r²SCAN run on V2N [P-31m], Mg on V's site finished: net Bader charge of magnesium = 1.64 e, atomic magnetic moment of magnesium = 0 μB, relaxation volume = 2.9 Å^3, shortest Mg-N interatomic distance = 2.05 angstrom
r²SCAN run on MgO [Fm-3m], Li on Mg's site next to Ti on Mg's site, charge +1 finished: mean Bader charge on 3 Mg atoms at 3.8 Å from the defect centre = 1.67 e, mean Bader charge on 2 Mg atoms at 4.0 Å from the defect centre = 1.67 e, Bader atomic charge at a single Mg site (distance to defect centre: 4.3 Å) = 1.67 e
r²SCAN run on rhombohedral perovskite AlLaO3, substitutional magnesium on the aluminum site neighboring a missing oxygen atom (Mg_Al–v_O), charge -1, atom: Mg with 5 O at 1.98 to 2.01 Å, part of the defect (remark: the vacancy's electrons may be shared out unevenly) finished: QTAIM atomic charge of Mg in the ground state = 1.63 e